Calculated properties

RuIr3 (space group I4/mmm); HSE12; average DOS within approximately ±0.2 eV of the Fermi level 0.639 states/eV per atom; mean Fermi speed 8.044 10⁵ m/s
PdMn8 (space group I4/mmm); optB88-vdW; average DOS within approximately ±0.2 eV of the Fermi level 1.313 states/eV per atom
Zr₃Ti₃Ge₂As (space group P6̄2m, hexagonal), -1% (0001) biaxial strain; LDA; average DOS within approximately ±0.2 eV of the Fermi level 0.392 states/eV per atom
VMnGa (space group I4mm), +0.75% uniaxial strain along [001]; PBEsol; average DOS within approximately ±0.2 eV of the Fermi level 1.047 states/eV per atom; mean Fermi speed 2.090 10⁵ m/s; E_strained − E_unstrained 0.410 meV atom⁻¹; uniaxial stress (tension positive) 1.440 GPa
Ti₃Ir₂NiZnAl₂ (space group Amm2, orthorhombic); HSE06; average DOS within approximately ±0.2 eV of the Fermi level 0.385 states/eV per atom
RhPt2Ga2 (space group P-3m1); r²SCAN; average DOS within approximately ±0.2 eV of the Fermi level 0.211 states/eV per atom
MnPt₅ (space group Cmmm, orthorhombic); r²SCAN; average DOS within approximately ±0.2 eV of the Fermi level 0.775 states/eV per atom; electron spin polarization in an energy window around EF 21.04 %; highest spin moment of any atom 4.165 μ_B
Ca₄Pt (space group Pm3̄m, cubic); LAK; average DOS within approximately ±0.2 eV of the Fermi level 0.610 states/eV per atom
La₃AlS (space group Pm3̄m, cubic), cell parameters taken from La₃ScS; WC; average DOS within approximately ±0.2 eV of the Fermi level 0.687 states/eV per atom
BaMgAg₂In (space group I4̄m2, tetragonal); PBEsol; average DOS within approximately ±0.2 eV of the Fermi level 0.584 states/eV per atom; G_VRH 14.37 GPa; Young's modulus (Voigt–Reuss–Hill average) 39.16 GPa; single-crystal elastic constant C11 58.52 GPa; single-crystal elastic constant C12 38.74 GPa; single-crystal elastic constant C13 41.75 GPa
Sc2InC (space group R3m); PBEsol; average DOS within approximately ±0.2 eV of the Fermi level 0.618 states/eV per atom; mean Fermi speed 3.053 10⁵ m/s
Y₄TiAl₅ (space group P4/mmm, tetragonal); LDA; average DOS within approximately ±0.2 eV of the Fermi level 0.529 states/eV per atom; electron spin polarization in an energy window around EF -12.01 %; highest spin moment of any atom 0.700 μ_B